formula  symmetry  case  functional  mean separation ⟨d⟩ between selenium and its 2 closest neighbors [Å]  mean separation ⟨d⟩ between sulfur and its 2 closest neighbors [Å]
ZrSnSe2S2  C2, no. 5  superlattice with a 1 + 1 repeat  DFT (PBEsol)  2.542  2.415